compound & theory & direction-averaged hole mass mh (harmonic mean) [m₀] \\
\hline
orthorhombic GaAgS2 & r²SCAN & 0.539 \\